Simulation summary

## bare Pd(111), surface Pd atom (bonded to 9 Pd, and to Cl of the adsorbate; level with the adsorbate-free surface's top heavy atom; one of 4 alike) beside reacted SiCl4 (split into Cl3Si (on Pd) and Cl (on Pd)), coverage 0.95 per nm²
r2SCAN+rVV10 results
remark: other products may be lower
shortest Pd-Pd bond distance: 2.68 Å
d_max(Pd–Pd): 2.89 Å
bond length between surface Pd and adsorbate Cl: 2.43 Å